Computed values

| compound | symmetry | case | theory | remark | result |
|---|---|---|---|---|---|
| Pt(CH3)2(CO)2 adsorbed on Si-terminated PtSi(011) (axes b < a < c) precovered with 3.8 N(CH3)2 per nm² | - | 1.58 nm² cell | rev-vdW-DF2 | this method missed its lab check on clean surfaces; it may split as it lands | weakening of adsorption relative to the clean surface (positive if weaker) 0.61 eV |
| hydroxylated wurtzite ZnO(0001), with 5.6 bridging OH per nm² | - | surface O atom (bonded to H and Zn, and to Hf of the adsorbate; donating an H bond to O; 0.5 Å above the adsorbate-free surface's top heavy atom; one of 2 alike) beside intact adsorbed Hf(NMe2)4, coverage 0.92 per nm² | HSE06 ΔSCF on r2SCAN+rVV10 geometries | its lab check passed, but had no case like this; the slab has an unscreened polarization field; the slab's own field lowers the top's lines by roughly 0.2 eV against the substrate's; a bond of the surface opens | O 1s core-level binding energy (CLBE, from the surface's pre-adsorption vacuum level, aligned to one measured peak) 533.88 eV; O 1s chemical shift referenced to the substrate's own O 1s line 0.77 eV |
| CF3C(O)CHC(CF)O* → CF2C(O)CHC(CF)O* + F* on Al/Cu-terminated θ-CuAl2(101) | - | - | harmonic transition-state theory on r2SCAN+rVV10//rev-vdW-DF2 | the same calculation in rev-vdW-DF2 missed its lab check on barriers | log10 of the forward rate coefficient in s⁻¹ at 200 °C 5.5; log10 of the forward rate coefficient in s⁻¹ at 300 °C 6.8; log10 of the forward rate coefficient in s⁻¹ at 400 °C 7.7; log10 of the reverse rate coefficient in s⁻¹ per surface site at 300 °C, for unit coverages of the reacting species -1.8 |
| bixbyite indium oxide | #206 | Re replacing In, on the In site with 6 O neighbours at a mean 2.19 Å, net spin 1 μB at charge +3 and 2 μB at charge +2 | HSE06 | the host also self-traps holes; from an extrapolated curve; such barriers missed their lab check, and real ones can be far lower | height of the crossing point above the initial-state minimum in the configuration coordinate diagram, hole capture at q = +2 0.10 eV |
| freestanding 1L h-BN | - | recoil ejection of B from the surface, kick 25° from the outward normal at a random open azimuth to the B atom, which has 3 B-N bonds to the surface and is outermost, 4.06 nm² cell at 0 K, one trajectory after a recoil of 21.0 eV | r2SCAN molecular dynamics | - | peak pull-back force F_max(B) 10.38 eV/Å; vertical rise Δz of B at maximum force 0.98 Å; trajectory angle to the surface normal upon detachment of the boron 45 °; in-plane Ek of the B recoil as it escapes the surface 0.76 eV; kinetic energy of the substrate when B clears the surface 1.77 eV; maximum atomic displacement in the slab as the B atom clears the surface 1.37 Å |
| extra O atom at an interstitial site near the amorphous SiO2/amorphous InGaZnO4 interface | - | 3.7 Å into the amorphous InGaZnO4 from interface 1, bonded to 1 O at charge +2, bonded to 2 Ga + 1 In at charge -2, Fermi level at the VBM of amorphous InGaZnO4, against O2 molecules | r2SCAN | one site in one model; the defect moves or rebonds away from this site; not checked against measurements | defect formation energy in charge state 0 1.13 eV |
| monoclinic hafnium oxide | - | Nb replacing Hf adjacent to Y replacing Hf, in its lowest form at each charge | r2SCAN | not checked against measurements | V_rel (q = 0) 3.6 Å³; slope of the defect formation energy versus biaxial strain in the (001) plane (tensile positive) for charge state 0 -60 meV/%; strain derivative of the defect formation energy under uniaxial tension along [100], charge state 0 -19 meV/% |
| reaction Zr(CH3)2Cp2* → Zr(CH3)Cp2* + CH3* on Al-terminated D023-ZrAl3(110) | - | - | harmonic transition-state theory on RPBE//rev-vdW-DF2 | the barrier may be too low, as DFT didn't follow the whole path; the barrier may be far too high, as the path may not begin at the reactant's lowest pose; the reactant is unbound in this method, so this means little | log10 of the forward rate coefficient in s⁻¹ at 200 °C 8.3; log10 of the forward rate coefficient in s⁻¹ at 300 °C 9.2; log10 of the forward rate coefficient in s⁻¹ at 400 °C 9.8 |
| SiH2CH3(ads) on TaSi2(10-12) with Si termination and a precoverage of 11.8 Si/nm² | - | 1.53 nm² cell | rev-vdW-DF2 | this method missed its lab check on clean surfaces | formation energy w.r.t. CH4(g) + SiH4(g) + H2(g) -0.70 eV; weakening of adsorption relative to the clean surface (positive if weaker) 0.13 eV |
| bilayer of H-MoSTe (S-Mo-Te from the bottom) on H-MoSTe (Te-Mo-S from the bottom) in AbA BcB stacking | - | sites lettered from the bottom, anions in capitals | LDA | not checked against measurements; rough, as the gap is nearly or fully closed | vacuum-aligned VBM (upper-side vacuum) -3.767 eV; CBM vs. vacuum (top surface) -3.716 eV |
| monoclinic gallium oxide | - | Ca replacing Ga adjacent to Fe replacing Ga, charge -1, spin 5/2, on the Ga site with 6 O at a mean 2.00 Å and the Ga site with 6 O at a mean 2.00 Å, about C1 symmetry, nucleus: Fe with 6 O at 1.88 to 2.13 Å, part of the defect and with the most spin | HSE06 | - | net unpaired spin inside the atomic Voronoi polyhedron 4.287 electrons; net s-electron spin within the atom's projector augmented-wave sphere 0.012 electrons; p contribution to the site's PAW-sphere spin magnetisation 0.022 electrons; d contribution to the site's PAW-sphere spin magnetisation 4.216 electrons |
| non-crystalline HfO2 layer over a non-crystalline InGa3Zn2O8 underlayer | - | Ga atom (bonded to 4 O at 1.76 to 1.89 Å; 2.8 Å from the defect's centre; 2.0 Å into the amorphous InGa3Zn2O8 from the interface) at an O vacancy with added F (charge +1; 1.1 Å into the amorphous InGa3Zn2O8 from the interface) in a stack | HSE06 | one small model of the interface; includes a wider rearrangement of the stack | ground-state intrinsic atomic orbital (IAO) charge on the gallium atom 1.09 e |
| amorphous HfO2 on amorphous InGaZn4O7 | - | O atom (bonded to 3 Zn at 1.98 to 2.01 Å and 1 In at 2.22 Å; 3.4 Å from the defect's centre; 3.3 Å into the amorphous InGaZn4O7 from the interface) at an O vacancy with added N (charge -1; 0.9 Å into the amorphous InGaZn4O7 from the interface) in a stack | HSE06 ΔSCF | atoms' shifts narrowly missed their lab check; one small model of the interface | O 1s binding energy shift relative to the average inside the defect-free amorphous InGaZn4O7 -0.27 eV |
| GeH(GeH3)(OH)-GeH3 + HF + H3O⁺ in water, Ge-Ge bond cleavage (cluster model of germanium) | - | 3 further explicit waters, etchant at 1 mol/L, its parts already together, associative path | ωB97M-V/SMD//B3LYP-D4 | this method missed its lab check; ωB97M-V's barriers for Ge and SiGe are far above those from measured etch rates | contribution of the gas-phase electronic energy to Δ‡G at T = 25 °C 105.9 kJ mol⁻¹; contribution of implicit solvation to the free energy of activation at 25 °C -27.7 kJ mol⁻¹; zero-point component ΔE_ZPE of the Gibbs activation energy at 25 °C 7.3 kJ mol⁻¹; thermal enthalpy contribution to the Gibbs free energy of activation at 25 °C 2.1 kJ mol⁻¹; −TΔS‡ at 25 °C 51.8 kJ mol⁻¹ |
| ZrO2(-111) (monoclinic, hydroxylated, bridging OH at 4.5 nm⁻²) | - | surface Zr atom (bonded to 6 O, and to N of the adsorbate; 1.3 Å below the adsorbate-free surface's top heavy atom) beside the adsorbed product of the step O-H* + O-Hf(NEtMe)3* → (O)2Hf(NEtMe)2* + HNEtMe (earlier: Hf(NEtMe)4 binds at O-H and loses NEtMe as HNEtMe), coverage 0.75 per nm² | r2SCAN on r2SCAN+rVV10 geometries | the product may have lower forms | Zr Bader charge (ground state) 2.62 e; Q_Bader of Zr (final state, incl. core-hole charge) 2.64 e |
| amorphous In-Ga-Zn oxide (In:Ga:Zn = 1:2:1) | - | 18 In atoms, defect-free, quenched sample 6 | r2SCAN | not checked against measurements; a learned potential made the glass | one-sigma scatter of initial-state 1s BE shifts among In atoms 0.32 eV; minimum initial-state In 1s binding energy shift relative to the mean -0.66 eV; ΔBE_max(In 1s) (initial-state approximation, referenced to the site average) 0.65 eV |